DFT results

With rev-vdW-DF2 with spin-orbit coupling, we obtain for an AbbA-BccB-CbbC-AccA-stacked 4-layer GaSe (bottom-up stacking notation, uppercase anions) (remark: not checked against measurements) a layer-resolved CBM weight (layer 1, numbered bottom to top) of 21 %, a layer-resolved CBM weight (layer 2, numbered bottom to top) of 29 %, a layer-resolved CBM weight (layer 3, numbered bottom to top) of 29 % and a layer-resolved CBM weight (layer 4, numbered bottom to top) of 21 %.